1. V_O defect in the interface region of a-Al₂O₃ on a-In₃GaZn₂O₈, 0.4 Å into the amorphous Al2O3 from interface 1: HISS (remark: one site in one model; one charge is only metastable; the same calculation in HSE06 missed its lab check) +1/0 CTL referenced to the VBM of amorphous In₃GaZn₂O₈ 3.44 eV